Simulation summary

When monolayer PtSe2 on a polar monolayer of CuBiP2Se6 (√3×√3 on 1×1 cells, rotated by 30°, the polar layer strained to fit, the polar layer's dipole away from PtSe2, which lies on its side without the Cu) is calculated with optB86b-vdW (remark: not checked against measurements), the energy of the PtSe2 conduction band minimum minus that of the polar layer is 0.098 eV and the conduction band minimum of PtSe2 relative to the vacuum level below the polar layer is -4.114 eV.